{"formula": "BaRu2AsP", "sg": "#107", "case": "neutral arsenic monovacancy (V_As), supercell of 25 atoms", "xc": "DFT (PBEsol)", "N(E) within ~0.4 eV of E_F [states/eV per atom]": 0.623}
{"formula": "Sc3C2", "sg": "#167", "case": "lutetium-for-scandium substitution (Lu_Sc), 1 out of 18", "xc": "optB88-vdW", "remark": "doubtful: the cells may differ in a second way, such as a distortion that only some of them made, so their differences needn't come from the stated change", "N(E) within ~0.4 eV of E_F [states/eV per atom]": 0.637}